DFT results

Crystal, Space group, System, Theory, Remark, Result
GaAlZn3O6, No. 160, "neutral O vacancy (site 6 of 6), supercell size: 33 atoms", HSE06@PBE, -, calculated max. energy gap near EF 2.502 eV; calculated E_gap (HOMO-LUMO) 2.502 eV
Al2InAs3, No. 44, "substitutional Se on the As site (next to 3 Al and 1 In), with 6.67% selenium", DFT (PBE), "doubtful: the k-mesh, or the interpolation on it, may be too coarse", calculated max. energy gap near EF 0.752 eV